Calculated properties

Q: What does rev-vdW-DF2 give for the reaction Ru(Cp)* + H* → Ru* + CpH* on Ru(10-15) (remark: the saddle is only one stage's, and another may be higher; the barrier may be far too high, as the path may not begin at the reactant's lowest pose; DFT didn't follow the whole path)?
A: The breaking Ru-C bond distance at the TS is 2.14 Å, the C–H distance in the transition state, forming bond is 1.38 Å, the rigid-slab imaginary frequency at the first-order saddle point, given as a positive number is 591 cm⁻¹, the net adsorbate charge at the transition state from Bader analysis is -0.19 e and the ZPVE correction to the forward barrier height is -0.05 eV.